Calculated properties

Formula & Symmetry & Theory & Clamped-ion permittivity ε$_{∞}$ computed with the r2SCAN functional \\
\hline
AgAl2SbTe2 & I-4m2 & r2SCAN & 8.36 \\
CsIn5(TeO3)4Br8 & P1 & r2SCAN & 3.71 \\
aluminum(I) bromide (AlBr) & Cmcm & r2SCAN & 5.50 \\
Sc4In2O9 & P-3c1 & r2SCAN & 4.33 \\